Simulation summary

hybrid DFT (HSE06) gives Hf2RuZn (space group P4/mmm) a lowest optical-branch frequency at the BZ center (negative for an imaginary mode) of 89.10 cm^-1.
DFT (r2SCAN) predicts that CrB-type NbB (space group Cmcm) (+1.6% biaxial strain in the (001) plane, other dimensions held) has a lowest optical-branch frequency at the BZ center (negative for an imaginary mode) of 207.2 cm^-1.
DFT (r2SCAN) gives SrCaFe4Ge4 (space group Cmmm) a lowest optical-branch frequency at the BZ center (negative for an imaginary mode) of 54.89 cm^-1.
hybrid DFT (HSE06) gives HfIrAuIn (space group F-43m) a lowest optical-branch frequency at the BZ center (negative for an imaginary mode) of 45.39 cm^-1.
r2SCAN+D3(BJ) gives 3R-Ta2CS2 (space group R-3m) a lowest optical-branch frequency at the BZ center (negative for an imaginary mode) of 111.5 cm^-1.
hybrid DFT (HSE06) gives RbCdCl3 (space group P6_3/mmc) a lowest optical-branch frequency at the BZ center (negative for an imaginary mode) of -26.59 cm^-1.
WC predicts that NaAgLiSb (space group P6_3mc) has a lowest optical-branch frequency at the BZ center (negative for an imaginary mode) of 51.75 cm^-1.
DFT (r2SCAN) gives NbNi2 (space group Immm) (+1.2% biaxial strain in the (001) plane) a lowest optical-branch frequency at the BZ center (negative for an imaginary mode) of 164.1 cm^-1.
GFN1-xTB (tight binding) predicts that In4NPAs2 (space group P-42m) has a lowest optical-branch frequency at the BZ center (negative for an imaginary mode) of 19.81 cm^-1.
DFT-PBEsol predicts that Zn4SeTe3 (space group P3m1) has a lowest optical-branch frequency at the BZ center (negative for an imaginary mode) of 33.85 cm^-1.
MACE-MPA-0 (machine-learned potential) predicts that CaHg (space group Cmcm) (on the lattice of CaZn) has a lowest optical-branch frequency at the BZ center (negative for an imaginary mode) of 46.75 cm^-1.
DFT-PBEsol predicts that Mg2SnSiN4 (space group I-42m) (at 20 GPa) has a lowest optical-branch frequency at the BZ center (negative for an imaginary mode) of 191.9 cm^-1, a κl,avg (300 K) of 53.31 W/mK, a basal-plane (⊥ c) lattice thermal conductivity at T = 300 K of 58.71 W/mK, a κL,c(300 K) of 42.53 W/mK and a κl,avg (300 K, no isotope scattering) of 59.59 W/mK.